Calculations on the (100) In1 Pt2 Zr1 surface in Fm-3m (half a plane of Pt termination above ZrIn) with DFT (r2SCAN) yield a workfunction of 4.52 eV. With r²SCAN+rVV10, we obtain for the (101) surface of Sc4AsTe4 in C2/m (ending in ScTe2 (out of Sc4AsTe4) over Sc3AsTe2 (out of Sc4AsTe4) and Sc4AsTe4) a workfunction of 4.54 eV. Calculations on the (100) Pd5 S2 surface in C2/c (half a plane of Pd termination above Pd and S) with DFT (r2SCAN) yield a workfunction of 5.24 eV. With DFT (r2SCAN), we obtain for the (001) ordered Mg1.5Zn0.5In surface in P4/mmm (half a plane of Mg termination above In) a workfunction of 3.61 eV. Calculations on the (10-11) surface of Ca9Ge3N2 in P-3m1 (ending in Ca6N2 over Ca3Ge3) with DFT (r2SCAN) yield a workfunction of 2.79 eV. Calculations on the (110) B1 Hf1 Rh3 surface in Pm-3m (2 Rh termination above HfRhB) with DFT (r2SCAN) yield a workfunction of 3.95 eV. Calculations on the (101) surface of Sc4Ni3Zn in P4/mmm (ending in 2 Sc over 2 Ni) with DFT (r2SCAN) yield a workfunction of 2.73 eV. With DFT (r2SCAN), we obtain for the (011) surface of Sc3Mg4Al in Immm (ending in Mg over Sc and Mg) a workfunction of 3.47 eV. With DFT (r2SCAN), we obtain for the (100) La1 Rh2 Sn4 surface in Pnma (half a plane of La termination above Sn) a workfunction of 2.69 eV. Calculations on the (001) Ga1 Mg1 Zn1 Zr1 surface in Pmmm (MgZn termination above ZrGa) with DFT (r2SCAN) yield a workfunction of 3.55 eV. With DFT (r2SCAN), we obtain for the (100) surface of GdCu4In in F-43m (ending in Gd over 2 Cu) a workfunction of 2.80 eV. With DFT (r2SCAN), we obtain for the (211) surface of RhP3 in Im-3 (ending in half a plane of Rh over P) a workfunction of 4.69 eV. Calculations on the (21-30) Au1 Nd1 Sn1 surface in P6_3/mmc (Au (out of AuSn) termination above Sn (out of AuSn) and 2 Nd) with DFT (r2SCAN) yield a workfunction of 4.04 eV. Calculations on the (110) Au2 Er5 Sb1 surface in I4/mcm (half a plane of Er termination above Er2Sb2) with DFT (r2SCAN) yield a workfunction of 3.20 eV. With DFT (r2SCAN), we obtain for the (101) surface of Zr2NiPdCu2In2 in P-4m2 (ending in half a plane of In over NiPd) a workfunction of 4.52 eV. With DFT (r2SCAN), we obtain for the (101) surface of YPd5Ga2 in I4/mmm (ending in half a plane of Pd over Pd and Ga) a workfunction of 4.38 eV. With DFT (r2SCAN), we obtain for the (001) Ag1 Ca1 Mg4 surface in Pmma (Ca termination above 2 Mg) a workfunction of 3.07 eV. Calculations on the (10-11) Mg1 Na2 Pb1 surface in P6_3/mmc (Na termination above NaMg) with DFT (r2SCAN) yield a workfunction of 2.69 eV. Calculations on the (001) Co3 Fe1 Ga4 surface in P4/mmm (half a plane of Ga termination above Co, Ga, Co, Ga and Co) with DFT (r2SCAN) yield a workfunction of 4.54 eV. With DFT (r2SCAN), we obtain for the (010) Ge1 Nb5 surface in Cmmm (Nb termination above Nb and Nb) a workfunction of 4.60 eV. Calculations on the (0001) surface of Ba4SrGa5Sn in P-6m2 (ending in half a plane of Ba over SrSn) with DFT (r2SCAN) yield a workfunction of 2.15 eV. With DFT (r2SCAN), we obtain for the (100) surface of Cu8O7 in Cm (ending in 2 O over 3 Cu) a workfunction of 5.42 eV. Calculations on the (001) Au1 Sn2 Sr1 surface in Cmcm (Au1 Sn2 Sr1 termination above Au1 Sn2 Sr1) with DFT (r2SCAN) yield a workfunction of 3.90 eV. Calculations on the (10-10) surface of CaHg2 in P6/mmm (ending in Hg over Ca) with DFT (r2SCAN) yield a workfunction of 4.14 eV. Calculations on the (0001) surface of low-temperature phase MnBi in P63/mmc (ending in half a plane of Mn over Bi) with DFT (r2SCAN) yield a workfunction of 3.83 eV. With DFT (r2SCAN), we obtain for the (01-12) Al2 C3 Cr5 surface in R-3m (Al termination above Cr, Cr, C and CrC) a workfunction of 4.44 eV. Calculations on the (110) Au1 Pd2 Zr2 surface in Cmcm (Pd termination above Zr) with DFT (r2SCAN) yield a workfunction of 3.59 eV. Calculations on the (101) Pb2 Pd1 surface in I4/mcm (Pb termination above Pd) with DFT (r2SCAN) yield a workfunction of 3.99 eV. With DFT (r2SCAN), we obtain for the (0001) surface of ZrIr3B4 in P63/m (ending in B over ZrIr3B3) a workfunction of 4.80 eV. With DFT (r2SCAN), we obtain for the (001) surface of CuGeSiP3 in Cm (ending in P over Si) a workfunction of 5.94 eV. With DFT (r2SCAN), we obtain for the (100) surface of CaMg4Au in Pmma (ending in Mg over CaMgAu) a workfunction of 3.35 eV. Calculations on the (10-10) In1 Sc2 surface in P6_3/mmc (ScIn termination above 2 Sc) with DFT (r2SCAN) yield a workfunction of 3.78 eV.